C on O's site next to Ta on Hf's site in monoclinic HfO2 in P21/c (charge 0, spin 1/2, on the O site with 4 Hf at a mean 2.20 Å, about C1 symmetry, nucleus: Hf with 6 O at 2.03 to 2.29 Å and 1 C at 2.25 Å, 2.25 Å from the atom with the most spin) was studied in DD-PBE0 on HSE06 geometries (remark: this charge is never the stable one), where its ∫(ρ↑ − ρ↓) dV over the atom's Voronoi cell equals 0.024 electrons.